- monoclinic zirconium oxide, uniaxial strain ∥ [001]: -3%: r2SCAN meta-GGA conduction-band effective mass 1.55 m₀
- YPd2Mg3 (P6/mmm): HSE03 computed band gap E_g 0.00 eV
- magnesium zinc titanium oxide MgZnTiO4 (Cm, No. 8): WC directional harmonic mean hole mass ⟨1/m_h*⟩⁻¹ 1.091 m₀
- CrAs2 (Pnnm): PBEsol+SOC (remark: not the ground state; doubtful: it includes the strain energy of another functional's geometry) E − E(C2/m) 138.3 meV per atom
- Mn-Pd-Ni compound MnPd2Ni (P4/mmm, No. 123): DFT-LDA (remark: not the ground state) bulk elastic modulus 172 GPa
- Ca-Co-Ni-Ga compound CaCoNi2Ga4 (R-3m, No. 166), under biaxial strain of -1.5% in the (10-10) plane: MACE-MPA-0 (machine-learned potential) mean atomic volume 15.7 A^3/atom
- NaP3O8 (C2/m, No. 12), uniaxial strain ∥ [001]: -3%: QSGW computed band gap E_g 9.49 eV
- gold tin indium antimonide AuSn4InSb4 (P2, No. 3), pressurized to 4.5 GPa: HSE06 hybrid DFT near-Fermi-level density of states (DOS, window half-width ≈ 0.2 eV) 0.412 states/eV per atom
- Ta-Pd-Al compound TaPd6Al (P4/mmm, No. 123): EAM (force field) C44 57.55 GPa, ν (Hill average) 0.431, longitudinal sound velocity v_l (polycrystalline) 3.966 km s⁻¹, polycrystalline shear wave velocity 1.378 km s⁻¹, θ_D from the mean sound velocity 187.3 K
- titanium chromium sulfide TiCr2S6 (C2/m, No. 12), +1.5% strain along the [010] axis, no transverse cell relaxation: PBEsol+DMFT largest long-lived d-shell local moment in the paramagnetic state 2.562 Bohr magnetons, largest unscreened (instantaneous) d-shell local moment 2.953 Bohr magnetons
- lead cadmium tin telluride Pb2CdSnTe4 (R3m, No. 160), uniaxial strain ∥ [0001]: -1%: HSE06 hybrid DFT uniaxial tensile stress (negative in compression) -0.411 GPa
- Ni-Au compound NiAu8 (I4/mmm, No. 139), uniaxial strain ∥ [100]: +2%: EAM (force field) strain energy 1.675 meV per atom, uniaxial tensile stress (negative in compression) 1.544 GPa